First-principles data

Calculations on YScBr6 in #5 with r2SCAN+rVV10 yield an yttrium 4d occupation number per atom of 1.7, a scandium 3d occupation number per atom of 1.5, a bromine 4p occupation number per atom of 5.4 and a normalized first moment of the occupied Br 4p projected density of states about the VBM of -1.40 eV. With r2SCAN+U, we obtain for RaCoO3 in #194 a computed electronic band gap of 1.35 eV. Calculations on SrNiF6 in #166 with r2SCAN+U yield an electron mass m* in the basal (ab) plane of 4.9 m₀ and an electron effective mass along [001] of 2.1 m₀. With r²SCAN, we obtain for TiTaRhAu in #99 a formation energy of -0.48 eV atom⁻¹. Calculations on NiRhO4 in #109 with r2SCAN+U yield an unscreened Drude plasma energy of 1.76 eV, a minimum principal-axis bare plasma energy ħω_p,min of 1.47 eV, a lowest plasmon frequency of 8.85 eV, a −ε_1/ε_2 at 633 nm of 0.09, a solar energy absorption of an opaque layer of 52 % and a luminous transmittance of a 10 nm thick film of 51 %. With r²SCAN, we obtain for hafnia (HfO2) in #60 a m_h* (∥ b) of 2.0 m₀, a hole effective mass along a of 3.6 m₀ and an effective hole mass along the crystallographic c axis of 7.9 m₀. Calculations on CuRuF7 in #74 with r2SCAN+U yield a magnetic moment per atom of 0.00 Bohr magnetons per atom. With r2SCAN+rVV10, we obtain for GeSiCl in #164 a shortest Si–Cl bond length of 2.06 angstrom and a shortest Ge–Si bond length of 2.39 angstrom.